hexagonal Ag<sub>5</sub>Sn in #189 by r²SCAN (remark: without LO-TO splitting) -> highest Γ-point phonon frequency 154 cm⁻¹